We ran LAK on r2SCAN geometries on an H atom (of a hydroxyl; nearest O at 0.973 and 1.94 Å; its O has Ga at 1.91 Å (which has 5 O), In at 2.18 Å (5 O)) at interstitial H (charge -1; as a hydroxyl; nearest metals Ga at 2.4 Å, In at 2.8 Å, In at 2.8 Å, Ga at 2.9 Å and Zn at 2.9 Å) in low-density amorphous InGaZnO₄ (5.53 g/cm³) (remark: such values missed their lab check, which had only other elements; a learned potential made the glass; it may ionize in a larger cell; metals trap two of the electrons, and in HSE06 such forms are almost never as stable as charge +1; includes a lasting rearrangement of the glass) and found that its nuclear quadrupole coupling constant C_Q of ²H is 0.271 MHz and its quadrupolar asymmetry parameter ηQ is 0.04. When an H atom (of a hydroxyl; nearest O at 0.975 and 2.15 Å; its O has Zn at 2.02 Å (which has 4 O), In at 2.30 Å (5 O), In at 2.55 Å (6 O)) at interstitial H (charge -1; as a hydroxyl; nearest metals Zn at 2.6 Å, In at 2.6 Å, Zn at 3.0 Å, In at 3.0 Å and In at 3.2 Å) in In-Ga-Zn oxide (amorphous, 5:1:3 metal atomic ratio) is calculated with r2SCAN meta-GGA (remark: such values missed their lab check, which had only other elements; a learned potential made the glass; it may ionize in a larger cell; metals trap two of the electrons, and in HSE06 such forms are almost never as stable as charge +1; includes a lasting rearrangement of the glass), the nuclear quadrupole coupling constant C_Q of ²H is 0.272 MHz and the quadrupolar asymmetry parameter ηQ is 0.02. When an H atom (neighbours Ga at 1.62 Å (which has 3 O), Ga at 1.89 Å (4 O); nearest O at 2.50 and 2.69 Å) at an O vacancy holding one H (charge -1; as H on metal; the missing O was bonded to 1 In and 2 Ga; nearest metals Ga at 1.9 Å, Ga at 2.0 Å, In at 2.2 Å, In at 3.1 Å and Ga at 3.2 Å) in indium gallium oxide (amorphous, 1 In per 1 Ga) is calculated with r2SCAN meta-GGA (remark: such values missed their lab check, which had only other elements; a learned potential made the glass; it may ionize in a larger cell; metals trap two of the electrons, and in HSE06 such forms are almost never as stable as charge +1), the nuclear quadrupole coupling constant C_Q of ²H is 0.082 MHz and the quadrupolar asymmetry parameter ηQ is 0.11. When an H atom (of a hydroxyl; nearest O at 0.993 and 1.78 Å; its O has In at 2.24 Å (which has 5 O), In at 2.25 Å (6 O), In at 2.37 Å (6 O)) at interstitial H (charge -1; as a hydroxyl; nearest metals In at 2.6 Å, In at 2.8 Å, In at 2.9 Å, Ga at 3.0 Å and In at 3.1 Å) in In-Ga-Zn oxide (amorphous, 2:2:1 metal atomic ratio) is calculated with LAK on r2SCAN geometries (remark: such values missed their lab check, which had only other elements; a learned potential made the glass; the structure isn't a minimum in HSE06; metals trap two of the electrons, and in HSE06 such forms are almost never as stable as charge +1; includes a lasting rearrangement of the glass), the nuclear quadrupole coupling constant C_Q of ²H is 0.212 MHz and the quadrupolar asymmetry parameter ηQ is 0.07. When an H atom (of a hydroxyl; nearest O at 0.971 and 2.54 Å; its O has Ga at 1.99 Å (which has 5 O), Ga at 2.02 Å (4 O), In at 2.43 Å (5 O)) at an O vacancy holding two H (charge +2; as one H on metal and a hydroxyl; the missing O was bonded to 2 In, 1 Ga and 1 Zn; nearest metals Ga at 1.7 Å, In at 2.2 Å, Zn at 2.6 Å, In at 2.7 Å and Ga at 3.7 Å) in In-Ga-Zn oxide (amorphous, 1:3:2 metal atomic ratio) is calculated with r2SCAN meta-GGA (remark: such values missed their lab check, which had only other elements; a learned potential made the glass), the nuclear quadrupole coupling constant C_Q of ²H is 0.285 MHz and the quadrupolar asymmetry parameter ηQ is 0.02. We ran r2SCAN meta-GGA on an H atom (neighbours In at 1.77 Å (which has 4 O), In at 2.05 Å (5 O); nearest O at 2.62 and 2.76 Å) at interstitial H (charge -1; as H on metal; nearest metals In at 1.8 Å, In at 2.0 Å, Ga at 3.3 Å, Ga at 3.4 Å and Ga at 3.5 Å) in indium gallium oxide (amorphous, 3 In per 1 Ga) (remark: such values missed their lab check, which had only other elements; a learned potential made the glass; usually not the lowest form at this charge; includes a lasting rearrangement of the glass) and found that its nuclear quadrupole coupling constant C_Q of ²H is 0.055 MHz and its quadrupolar asymmetry parameter ηQ is 0.44.